DFT results

r2SCAN+U run on tetragonal SrMoO₄ finished: total magnetic moment per atom = 0.00 μB per atom
HSEsol run on tetragonal As4 Ga2 Mg1 Sn1 in I4̄2m finished: total magnetic moment per atom = 0.00 μB per atom
DFT (r2SCAN) run on orthorhombic Al2 Ca2 Cu1 in Immm finished: total magnetic moment per atom = 0.00 μB per atom
r2SCANh run on BaSm2O4 in Pnma (remark: 4f moments left out) finished: total magnetic moment per atom = 0.00 μB per atom